DFT results

Compound, Case, Method, Remark, Result
O vacancy with 2 N replacing 2 neighboring O near the a-SiO2/a-InGaZnO4 interface (model 2), "d_int = 6.6 Å (in a-InGaZnO4, from interface #1)", DFT-r2SCAN, one site in one model; one charge is only metastable; the glass itself may hold the carrier; the defect moves or rebonds away from this site; an unsure charge correction; the same calculation in HSE06 missed its lab check, Fermi level above the amorphous InGaZnO4 VBM at which charge states +2 and 0 have equal formation energy 1.83 eV
"missing O atom with Cl added, near the boundary of amorphous Al2O3 on amorphous InGaZnO4", "d_int = 6.4 Å (in a-InGaZnO4, from interface #1)", DFT-HSE06, one site in one model; a metastable level; includes a wider rearrangement of the stack; this method missed its lab check, Fermi level above the amorphous InGaZnO4 VBM at which charge states +3 and +2 have equal formation energy 1.08 eV